Crystal  Space group  System  Theory  Remark  Largest eigenvalue of κ<sub>lat</sub> (r2SCAN+U, phonon BTE, T = 500 K) [W/(m·K)]  Average lattice thermal conductivity of the isotopically pure crystal at 500 K (BTE, r2SCAN+U) [W/(m·K)]  Lattice thermal conductivity along the a axis at 500 K from the Boltzmann transport equation with r2SCAN+U [W/(m·K)]  Lattice thermal conductivity along the b axis at 500 K (BTE, r2SCAN+U) [W/(m·K)]  κ<sub>L</sub> along c at 500 K (r2SCAN+U, phonon BTE) [W/(m·K)]
σ-Ni<sub>2</sub>P<sub>2</sub>O<sub>7</sub>  P2<sub>1</sub>/c, no. 14  temperature: 500  r²SCAN+U  without scattering by spins  2.46  2.27  2.35  2.24  2.17